DFT results

Q: What does dielectric-dependent PBE0 give for a-Si0.9Ho0.1O1.95 deposited on GaN (remark: a learned potential made the glass; 4f levels left out)?
A: The computed insulator gap is 8.700 eV.

Task: estimate the dielectric-dependent PBE0 result for a-Zr0.8Y0.2O1.63N0.18 deposited on GaN (remark: a learned potential made the glass).
Answer: computed insulator gap 4.767 eV

Q: What does dielectric-dependent PBE0 give for a-Sc0.7Hf0.3ON0.43 deposited on 4H-SiC (remark: a learned potential made the glass)?
A: The computed insulator gap is 4.225 eV.

Q: What does dielectric-dependent PBE0 give for amorphous Al0.6B0.4O0.33N0.78 on Si (remark: a learned potential made the glass; this method failed its lab check)?
A: The computed insulator gap is 5.069 eV.

Task: estimate the dielectric-dependent PBE0 result for a-Ga2O3 deposited on 3C-SiC (remark: a learned potential made the glass; this method failed its lab check).
Answer: computed insulator gap 4.686 eV

Task: estimate the dielectric-dependent PBE0 result for a-Y0.6B0.4O1.29N0.14 deposited on 4H-SiC (remark: a learned potential made the glass).
Answer: computed insulator gap 6.000 eV

Q: What does dielectric-dependent PBE0 give for amorphous B0.9Nb0.1O1.6 on 4H-SiC (remark: a learned potential made the glass)?
A: The computed insulator gap is 7.964 eV.

Q: What does dielectric-dependent PBE0 give for amorphous Al0.6Hf0.4O1.46N0.16 on 4H-SiC (remark: a learned potential made the glass)?
A: The computed insulator gap is 6.114 eV.